Simulation summary

We ran DFT (PBEsol) on Cd4SeSTe2 [P4/mmm] (remark: doubtful) and found that its average DOS within approximately ±0.2 eV of the Fermi level is 0.291 states/eV per atom.
When alpha-Zr [P63/mmc] is calculated with DFT (r2SCAN), the average DOS within approximately ±0.2 eV of the Fermi level is 0.840 states/eV per atom.
When CuSbSe2 [R-3m] is calculated with PBE+D3(BJ), the average DOS within approximately ±0.2 eV of the Fermi level is 0.234 states/eV per atom and the average Fermi velocity is 6.266 10⁵ m/s.
When TaZr2NbSi4 [Pmmm] is calculated with DFT (PBE), the average DOS within approximately ±0.2 eV of the Fermi level is 0.529 states/eV per atom.
We ran AM05 on LiO [P42/mmc] and found that its average DOS within approximately ±0.2 eV of the Fermi level is 0.400 states/eV per atom and its average Fermi velocity is 4.314 10⁵ m/s.
We ran DFT (PBEsol) on L12 ScIn3 (remark: doubtful) and found that its average DOS within approximately ±0.2 eV of the Fermi level is 0.515 states/eV per atom and its average Fermi velocity is 5.747 10⁵ m/s.
We ran PBE+D3(BJ) on Ag2PNS4 [Cm] (+1.6% biaxial strain in the (001) plane, other dimensions held) and found that its average DOS within approximately ±0.2 eV of the Fermi level is 0.377 states/eV per atom, its energy relative to the unstrained structure is 1.771 meV atom⁻¹ and its average in-plane normal stress (+ tensile, − compressive) is 1.070 GPa.
We ran DFT (LDA) on NbV2Si6 [C2/m] and found that its average DOS within approximately ±0.2 eV of the Fermi level is 0.393 states/eV per atom.